Computed values

- C vacancy with N in place of Si beside it near the interface of SiO2 on the polar faces of 4H-SiC, in the 4H-SiC, 3.8 Å away from interface 1 with SiO$_{2}$, Si face (0001): HSE06 (remark: one site in one model; the defect moves or rebonds away from this site; this method missed its lab check) C$\bar{1}$3 Fermi contact hyperfine constant A$_{iso}$ of the most spin-polarized atom, charge state -1 40.1 MHz
- the aqueous cleavage of the Ge-Si bond of GeF3-SiH3 (a cluster model of SiGe) by OH⁻, 3 further explicit waters, etchant at 1 mol/L, associative path: ωB97M-V/SMD//B3LYP-D4 (remark: this method missed its lab check) Gibbs free energy of the reactant complex relative to the separated reactants at 25 °C 33.5 kJ mol⁻¹, ΔG(INT) vs. separated reactants (adduct, 25 °C) -70.7 kJ mol⁻¹, Gibbs energy of the second transition state relative to the separated reactants (Ge-O forms, Ge-Si breaks and H transfer, 25 °C) 83.5 kJ/mol, product-complex free energy at 25 °C, referenced to the free reactants -98.4 kJ mol⁻¹
- AlP (F$\bar{4}$3m, cubic), negative Frank partial dislocation, Burgers vector b = 1/3⟨111⟩, dislocation line ∥ ⟨110⟩, stacking fault plane (111), most stable core found, periodic dipole array, core–core distance 19 Å: r2SCAN (remark: not checked against measurements) minimum Al-P bond length in the P core 2.27 Å, max. Al-P bond length, P core 2.81 Å, shortest P-P bond length at the P core 2.18 Å, maximum P–P bond length at the P core 2.26 Å
- a-InGaZnO (In:Ga:Zn = 2:2:1), O atom (neighbours Zn at 1.91 Å (which has 4 O), Ga at 1.95 Å (6 O), Ga at 1.97 Å (4 O); 2.42 Å from the defect) at interstitial H (charge -1; as H on metal; nearest metals In at 1.8 Å, Ga at 1.9 Å, Zn at 3.3 Å, In at 3.4 Å and In at 3.4 Å): LAK on r²SCAN geometries (remark: such values missed their lab check; a learned potential made the glass; usually not the lowest form at this charge; includes a lasting rearrangement of the glass) nuclear quadrupole coupling constant C_Q of ¹⁷O 4.84 MHz, η$_{Q}$ 0.69
- amorphous indium gallium zinc oxide with In:Ga:Zn = 1:2:1: DD-RSH-CAM (Thomas-Fermi range) (remark: a learned potential made the glass; this method's gaps are too wide, to judge by measurements; larger cells give narrower gaps) calculated gap measured between the tail states 4.59 eV
- a-SiO$_{2}$ with an OH site density of 4.1 sites/nm², ZrCl4 adsorbed on a full inhibitor layer of (dimethylamino)trimethylsilane (bound by SiMe3(NMe2) + H* → SiC3H9* + C2H7N; 2.8 per nm²), less one molecule per cell,, 1.45 nm² supercell: r²SCAN+rVV10 (remark: not checked against measurements; one patch of a glass that a learned potential made; the slab has a lower form) adsorption energy of the intact molecule, negative when bound -0.93 eV
- ZrCl$_{4}$ on an otherwise clean Ir(111) surface, coverage 0.98 × 10¹⁴ cm⁻², molecular state: rev-vdW-DF2 (remark: the same calculation in r2SCAN+rVV10 missed its lab check) electronic adsorption energy ΔE$_{ads}$, exothermic negative -1.96 eV
- reaction MoCp(NH)* → Mo(Cp)* + NH* on Mo/N-terminated β-Mo2N(001): optB88-vdW//rev-vdW-DF2 (remark: the same calculation in rev-vdW-DF2 missed its lab check) reaction barrier measured from the adsorbed reactant 1.05 eV
- one Nb atom on free-standing pristine monolayer 1H-TaS2, at the transition state for passing through: rev-vdW-DF2 energy required to deform the sheet 5.81 eV
- clean molybdenum (110) versus OH-terminated amorphous SiO$_{2}$ (4.1 OH/nm²), initial uptake of tricarbonyl(trimethylenemethane)ruthenium after the inhibitor acetic acid (100 Pa; a full layer wherever it stays), gas-phase precursor at a pressure of 10 Pa: transition-state theory on rev-vdW-DF2//r²SCAN+rVV10 (no better than guessing on published processes) (remark: this method missed its lab check on sticking probabilities; first steps on ideal surfaces, not a film's selectivity; one patch of a glass that a learned potential made; the limits are for a further step that takes 1 s or no time; the reference surface relaxed to a lower form; the slab has a lower form; this approach missed its lab check on selectivity; uptake on SiO2 may be too high) lower limit of log10 of the uptake-rate ratio Mo(110)/SiO$_{2}$ at 150 °C 13.0, log10(uptake rate on Mo(110) / uptake rate on SiO$_{2}$) at 150 °C, upper limit 14.3
- single W atom on freestanding 1H-MoSe$_{2}$ monolayer with one Se vacancy in the top Se layer, landing site for approach from below: r²SCAN+rVV10 (remark: this method missed its lab check) vertical displacement from the sheet midplane, upward positive -1.31 Å
- organosilicate glass (SiCOH) with CH3/Si = 1 (Si$_{22}$C$_{22}$O$_{33}$H$_{66}$ model), reaction Si-CH3 + HCl → Si-Cl + CH4 of one molecule with one Si-CH3 bond, one typical bond, r = 1.84 Å, θ(Si–C–X) = 111°/111°/111°, nearest neighbors of attacked Si: 3 O and 1 C, of leaving C: 3 H and 1 Si: r²SCAN+rVV10 (remark: not checked against measurements; the glass is a bond-switching model) pre-reaction complex (PRC) formation energy from the free gas molecule and the empty glass host -0.49 eV
- one silver atom incorporated on the niobium sublattice of NbSi$_{2}$ at 1.2 Å below the silicon-terminated (10$\bar{1}$2) face: r²SCAN+rVV10 on rescaled rev-vdW-DF2 geometries (remark: the same calculation in rev-vdW-DF2 missed its lab check on pure metals) substitution energy E$_{sub}$ (Ag on the Nb site, elemental solid reference states) 2.22 eV, segregation energy relative to the equivalent site 4.1 Å below the surface (negative if this site is favored) -1.66 eV
- cubic AlAs, $\mathrm{V_{As}}$-$\mathrm{V_{Al}}$, charge -2, atom: As with 3 Al at 2.40 to 2.42 Å, 2.2 Å from the defect: HSE06 ΔSCF on r²SCAN geometries (remark: such values missed their lab check) change in arsenic 3d binding energy from its perfect-crystal value -1.50 eV
- Si–Ge bond cleavage in SiH$_{2}$(GeH$_{3}$)-GeH$_{3}$ (a cluster model of SiGe) by H$_{3}$PO$_{4}$ in aqueous solution, extra explicit H2O: 3, etchant: 1 mol/L, pathway: direct, no adduct: r²SCAN-D4/SMD//B3LYP-D4 (remark: this method missed its lab check; ωB97M-V's barriers for Ge and SiGe are far above those from measured etch rates) maximum Gibbs energy rise from the reactants or any minimum to a later transition state at 25 °C 115.8 kJ mol⁻¹, log10(k$_{Eyring}$/s⁻¹) per bond at 25 °C with 1 mol/L etchant -7.5
- gas-phase oxidative addition RhCp + H2O → RhHCp(OH): transition-state theory with Eckart tunneling on CCSD(T)//ωB97X-D3(BJ) (remark: the same calculation in ωB97M-V missed its lab check on rates; needs a change of spin, so may be far slower; may be far slower at low pressure; its basis overbinds saddles with such heavy atoms, so the barrier is probably too low) log10 k$_{HPL}$ (singlet pathway, T = 100 °C, k in cm³/molecule/s) -14.4, log10 k$_{HPL}$ (singlet pathway, T = 200 °C, k in cm³/molecule/s) -14.1, log10 k$_{HPL}$ (singlet pathway, T = 300 °C, k in cm³/molecule/s) -13.9, log10 k$_{HPL}$ (singlet pathway, T = 400 °C, k in cm³/molecule/s) -13.7